rhombohedral CrV₂MoO₆ (space group No. 146), Al_Mo, 1-in-4 replacement
functional: r2SCAN+rVV10
remark: not the ground state; doubtful
net μ_spin per cell: 19 Bohr magnetons
maximum local spin moment: 2.454 Bohr magnetons

EuPt2Si2 (space group Fmmm), neutral Si-on-Pt antisite, 30-atom cell
functional: GGA-PBEsol
net μ_spin per cell: 0.000 Bohr magnetons
maximum local spin moment: 6.648 Bohr magnetons